MgAg2SiSe4 in I-42m, -1.5% uniaxial strain parallel to [001]; hybrid DFT (HSE06); volume: 25 Å³ per atom
KRb3H4Po4 in Imm2; hybrid DFT (HSE06) (remark: doubtful); calculated band gap: 0.4 eV
Fr2LaInI6 in Fm-3m; PET-MAD-S 1.6 (machine-learned potential); formation energy: -1.6 eV per atom
Ag2InScO4 in P-3m1; r2SCANh; calculated band gap: 2.0 eV
SrMg2PtGa in I4mm; DFT (r2SCAN); resistivity times mean free path, ρλ (along c): 12.23 10⁻¹⁶ Ω m²
BaAg2SiTe3Se in Cm; HLE16; mean electronic relative permittivity: 5.989; long-wavelength refractive index (mean over directions): 2.447
TiVC in Pmn2_1; PET-OMAD-S (machine-learned potential); volume: 12 Å³ per atom
Cu2Al in C2/m; DFT (r2SCAN); density: 6.840 g/cm³; mean distance to the nearest neighbour: 2.518 Å; lattice constant a: 9.244 Å; lattice constant b: 2.847 Å; lattice constant c: 5.999 Å; β of the conventional cell: 108.6 °
LaCu4Zn2 in I4/mmm; DFT-PBEsol; formation energy: -0.2 eV per atom
CoFePt2 in I-4m2; PET-OMat-S (machine-learned potential) (remark: not the ground state; without LO-TO splitting); highest zone-center phonon: 189 cm⁻¹
Mg3Y3PdSi2 in P-62m; hybrid DFT (HSE06); calculated band gap: 0.0 eV
HfPtNiZn in F-43m; SOGGA; formation energy: -0.7 eV per atom
GeN3Cl in P21/m; DFT (r2SCAN) (remark: doubtful: it relaxed to a cell whose proportions differ from the given one's by over 8%); electron effective mass: 1.69 electron masses
Sr2Zn4GaSnGe2 in Amm2; PBEsol+D3(BJ) (remark: doubtful: it includes the strain energy of another functional's geometry); formation energy: -0.4 eV per atom
Mg3Au4Sn in Im-3m; PET-OMat-S (machine-learned potential) (remark: without LO-TO splitting); highest zone-center phonon: 219 cm⁻¹
BaZrN2 in P4/nmm, P = 8 GPa; BLYP (remark: doubtful); static dielectric constant: 28
Sn4STe3 in R-3m, +1% uniaxial strain along [11-20]; PET-OMAD-S (machine-learned potential); energy relative to the unstrained cell: 0.359 meV/atom; uniaxial stress, positive in tension: 0.378 GPa
Mg3ZnO4 in R-3m; WC; calculated smallest direct gap: 3.363 eV
CaZn2 in Imma; r2SCAN+D3(BJ); density of states within about 0.2 eV of the Fermi level: 0.473 states/eV per atom
BaHgIn3 in I-4m2; hybrid DFT (HSE06); calculated band gap: 0.0 eV
PdAuIn2 in Immm; PET-OMat-S (machine-learned potential); highest zone-centre vibration of the computed cell: 138.8 cm⁻¹
Mg2Cd5Se7 in R3m; vdW-DF-cx (remark: doubtful: it includes the strain energy of another functional's geometry); formation energy: -0.8 eV per atom
Pt8Pd2ZnHg in I4/mmm; MACE-MPA-0 (machine-learned potential); bulk modulus: 203 GPa
2H-SnS2 in P-3m1, +0.8% uniaxial strain parallel to [11-20]; HSE06+D3(BJ); calculated band gap: 2.1 eV; vs expt.: unstrained SnS2 (hexagonal, P-3m1): band gap = 2.22 eV (300 K)